Calculated properties

According to ωB97M-V//ωB97X-D3(BJ), gaseous PtOCl2(CO)2 (remark: the singlet is spin-contaminated, so the true gap may be twice this; a species has a lower, rearranged form; strong spin-orbit coupling is left out) has a singlet–triplet gap (ES − ET) of 7.7 kJ/mol.